Q: What does r²SCAN+rVV10 give for the band of the symmetric O-C stretch of CH bonded to two O (mixed with the bend of CH bonded to two O; one mode per cell) at the reacting site after the step O-HfCl3* + HCOOH → O-HfCl2(O2CH)* + HCl (earlier: HfCl4 binds at O-H and loses Cl as HCl) on α-cristobalite SiO2(101) with 4.9 single silanols per nm² (1.6 nm² cell) (remark: not checked against measurements; the product may have lower forms)?
A: The infrared intensity (per cell, field normal to the surface) is 13 km/mol.